First-principles data

[r²SCAN] Rh2LaP2 (space group P4/nmm): mean Bader basin volume (La) = 19.5 Å³, mean Bader basin volume (Rh) = 16.8 Å³, mean Bader basin volume (P) = 15.8 Å³
[r2SCAN+rVV10] CuCeNaCl6 (space group C2/c): quadrupole coupling size (Cu) = 63.3 MHz, highest NQR line (Cu) = 31.7 MHz
[r2SCAN shifted to the HSE06 gap] Hf2Ba5N6 (space group P-1): refractive index at 589 nm (at 48° from c) = 2.59, refractive index at 589 nm (at 8° from b) = 2.64, refractive index at 589 nm (at 37° from a) = 2.70
[r²SCAN] Sn2Rb2O3 (space group R-3m): r2SCAN gap without the coupling = 1.37 eV
[r2SCAN+U] ordered Sr2FeW0.5Mo0.5O6 (space group P-1): field gradient Vzz (Fe) = -1.54 ×10²¹ V/m², field gradient's asymmetry (Fe) = 0.67, field gradient Vzz (W) = 4.64 ×10²¹ V/m², field gradient's asymmetry (W) = 0.80, field gradient Vzz (Mo) = -9.74 ×10²¹ V/m², field gradient's asymmetry (Mo) = 0.39
[r²SCAN] Ga2AgCuY2 (space group P3m1): states at the Fermi level = 0.38 per eV per atom
[r²SCAN] Al2RhRu (space group P4/mmm): interband ε2 (0.5 eV) = 32, interband ε2 (0.75 eV) = 23, interband ε2 (1 eV) = 14, interband ε2 (1.25 eV) = 10, interband ε2 (1.5 eV) = 10, interband ε2 (2 eV) = 11
[r2SCAN+U] V4OF11 (space group C2): electron density of states mass = 6.0 m_e, effective density of conduction states at 300 K = 3.7e+20 per cm³, distance to the next conduction band of its spin = 0.34 eV, distance to the conduction bottom of the other spin = 1.23 eV, hole mass = 10 m_e, hole density of states mass = 6.1 m_e
[r2SCAN+rVV10 shifted to the HSE06 gap] C16H10F10KNO (space group P-1): refractive index at long wavelengths = 1.65, electronic permittivity = 2.71, refractive index at 589 nm = 1.69, birefringence at long wavelengths = 0.306, birefringence at 589 nm = 0.363, Abbe number = 20
[r2SCAN+rVV10] ordered EuI1.5Br0.5 (space group P3m1): net moment = 2.33 μB per atom
[r2SCAN + spin-orbit coupling] HgZnS2 (space group Pmn21): valence spin splitting = 0.00 meV, valence spin splitting coefficient α = 0.17 eV Å, conduction spin splitting = 0.00 meV
[r²SCAN] CuNbS2 (space group P63/mmc): r2SCAN gap without the coupling = 0.20 eV
[r²SCAN] Hf8Co3Pd (space group C222): mean Bader charge (Hf) = 0.93 e, mean Bader charge (Co) = -1.81 e, mean Bader charge (Pd) = -2.00 e
[r²SCAN] MnNdGe (space group P4/nmm): shear modulus = 54.2 GPa, Young's modulus = 131 GPa, Poisson ratio = 0.21, density = 6.94 g/cm³, hydrostatic bulk modulus = 76.1 GPa, universal anisotropy index = 0.10
[HSE] SnAl2Na2O6 (space group P-31m): calculated band gap = 5.67 eV
[r²SCAN] Al5Cu4Ca2 (space group Fmmm): interband ε2 (0.5 eV) = 81, interband ε2 (0.75 eV) = 41, interband ε2 (1 eV) = 34, interband ε2 (1.25 eV) = 29, interband ε2 (1.5 eV) = 29, interband ε2 (2 eV) = 19